Calculated properties

compound; symmetry; case; functional; remark; surface energy per unit area [J/m2]
orthorhombic In2BiTe (001) surface; Cmcm; 12.3 Å thin film; DFT-HSE06; doubtful: it includes the strain energy of another functional's geometry; 0.12
AgAlO2; Pna21; (100) surface, 8.0 Å film; DFT-r2SCAN; -; 1.26
monoclinic TaNb4Se2S2 (001) surface; C2/m; 13.9 Å thin film; DFT-PBEsol; -; 0.91
Ti2Pd2Sn; R-3m; (10-11) surface, 7.4 Å film; MACE-MPA-0 (machine-learned potential); -; 1.47
tetragonal Hf3Zr2C2N3 (110) surface; I4mm; 9.1 Å thin film; r2SCAN+SOC; doubtful: it includes the strain energy of another functional's geometry; 1.63
rhombohedral PtPdNi2 (11-20) surface; R-3m; 5.3 Å thin film; DFT-HSE06; doubtful: it includes the strain energy of another functional's geometry; 1.81
Ta2Al; I4/mcm; (101) surface, 5.9 Å film; PET-MAD-S 1.6 (machine-learned potential); -; 2.67
wolframite-type InVO4; P2/c; (001) surface, 4.9 Å film; DFT-PBEsol; -; 0.71
tetragonal CaMgPt2Al (100) surface; I-4m2; 6.1 Å thin film; DFT-r2SCAN; -; 1.14
trigonal MgZn2N2 (11-20) surface; P-3m1; 6.6 Å thin film; DFT-r2SCAN; -; 1.36
tetragonal ordered W0.5Mo0.5Si (110) surface; P4mm; 11.2 Å thin film; PET-OMat-S (machine-learned potential); -; 2.19
cubic Ir4InSe8 (001) surface; F-43m; 10.6 Å thin film; DFT-PBEsol; -; 0.50
tetragonal Cs2RbNbOF5 (100) surface; I4mm; 6.6 Å thin film; AM05; doubtful: it includes the strain energy of another functional's geometry; 0.28
tetragonal MgLa2N2 (100) surface; I4/mmm; 9.3 Å thin film; MS0; doubtful: it includes the strain energy of another functional's geometry; 1.09
B19 MoRh; Pmma; (001) surface, 14.3 Å film; DFT-PBEsol; -; 2.50
monoclinic H2V2O5 (100) surface; C2/m; 17.9 Å thin film; r2SCAN+D3(BJ); -; 0.70